Simulation summary

| Compound | Symmetry | System | Theory | Nearest F–Ir separation [Å] | Shortest distance from F to any Ir site of the undistorted host lattice [Å] |
|---|---|---|---|---|---|
| iridium | Fm-3m | fluorine in an interstitial position, most stable site, F next to 4 Ir | r²SCAN | 2.01 | 1.67 |